- barium gold silicide (BaAuSi) (P-6m2, no. 187): r2SCAN meta-GGA average Ba Bader charge 1.31 e, average Au Bader charge -1.18 e, average Si Bader charge -0.12 e
- barium tin sulfide (Ba2SnS4) (Ama2, no. 40): r2SCAN+rVV10 average Ba Bader charge 1.51 e, average Sn Bader charge 1.55 e, average S Bader charge -1.14 e
- RhIrPt2 intermetallic (I-4m2, no. 119): r2SCAN meta-GGA average Rh Bader charge 0.23 e, average Ir Bader charge 0.07 e, average Pt Bader charge -0.15 e
- tantalum selenide (TaSe3) (P21/m, no. 11): r2SCAN+rVV10 average Ta Bader charge 1.80 e, average Se Bader charge -0.60 e